Calculated properties

wurtzite BP(10-10) surface (P6<sub>3</sub>mc), 16.5-Å-thick slab by HSE06@PBE -> theoretical band gap 1.20 eV; vs experimental value: bulk BP (zinc blende, F-43m): band gap 2.0 eV